Calculated properties

According to HSE06, the N_{O}–F_{O} center in hafnium oxide (HfO2) in Pca21 (charge -1, spin 1/2, on the O site with 3 Hf at a mean 2.10 Å and the O site with 4 Hf at a mean 2.18 Å, about C1 symmetry, nucleus: O with 4 Hf at 2.11 to 2.21 Å, 2.14 Å from the atom with the most spin) (remark: this charge is never the stable one; the electron may be partly the host's own) has a site-projected net spin of p character (PAW sphere) of 0.024 electrons.